[r²SCAN+rVV10] triclinic C10H9NO6Zn in P-1: heat of formation = -0.6 eV/atom
[r²SCAN+U] Pb2CrF6 in P-1: heat of formation = -2.6 eV/atom